compound & case & method & density [g/cm³] & effective polar phonon frequency (perpendicular to c) [cm-1] & effective polar phonon frequency (along c) [cm-1] \\
\hline
cadmium-doped wurtzite ZnO (33.3% of cation sites) & stress-free, one quasi-random Zn32Cd16O48 cell & r2SCAN+rVV10 & 6.206 & 380 & 354 \\